r2SCAN molecular dynamics predicts that the recoil ejection of AlCl from the surface of α-Al₂O₃(0001) (initially bare) modified by replacing O with 2 Cl, 5.1 nm⁻² (kick along the outward normal to the group fragment of 1 Al and 1 Cl as a whole with ligands that it shared with its neighbours, which has 2 Al-O, 2 Al-Cl and 1 Cl-Al bonds to the surface and whose Al lies 4.32 Å below the highest atom, 1.37 nm² cell at 0 K, one trajectory after a recoil of 9.972 eV, the departing fragment being the kicked atoms with any ligands that hung on them, less any that have broken away) (remark: may be off, as the trajectory didn't conserve energy well) has a rise of the departing fragment (at 172.34 fs) of 3.52 Å, a rise of the departing fragment (at 583.57 fs) of 4.00 Å, a rise of the departing fragment (at 643.56 fs) of 4.51 Å and a rise of the departing fragment (at 709.56 fs) of 5.01 Å.

r2SCAN molecular dynamics predicts that the recoil ejection of Br from the surface of initially bare Al(110), then modified (added Br: 2.2 per nm²) (kick along the outward normal to the Br atom, which has 1 Br-Al bond to the surface and is outermost, 0.90 nm² cell at 0 K, one trajectory after a recoil of 3.346 eV, the departing fragment being the kicked atoms with any ligands that hung on them, less any that have broken away) has a rise of the departing fragment (at 290.59 fs) of 3.52 Å.

r2SCAN molecular dynamics predicts that the recoil ejection of HfF3 from the surface of amorphous HfO₂ loaded with 15.1 nm⁻² HF, starting from the bare surface (HfF₃ given 14.88 eV along the outward surface normal as one unit, bound by 3 Hf-F bonds, Hf 1.54 Å beneath the top atom, 1.19 nm² cell, T = 0 K, one MD run, leaving fragment counted as the kicked atoms and any ligands that stayed on them, without those that detached) (remark: may be off, as the trajectory didn't conserve energy well; a learned potential made the glass) has a rise of the departing fragment (at 131.8 fs) of 3.53 Å, a rise of the departing fragment (at 154.3 fs) of 4.02 Å, a rise of the departing fragment (at 178.3 fs) of 4.52 Å and a rise of the departing fragment (at 200.8 fs) of 5.00 Å.

r2SCAN molecular dynamics predicts that the recoil ejection of MgF from the surface of (100) surface of MgO, initially bare, where 8.5 O per nm² are each replaced by 2 F (kick along the outward normal to the group MgF as a whole with ligands that it shared with its neighbours, which has 3 Mg-F, 1 Mg-O and 1 F-Mg bonds to the surface and whose Mg is outermost, 1.41 nm² cell at 0 K, one trajectory after a recoil of 9.7 eV, the departing fragment being the kicked atoms with any ligands that hung on them, less any that have broken away) has a rise of the departing fragment (at 99.52 fs) of 3.51 Å.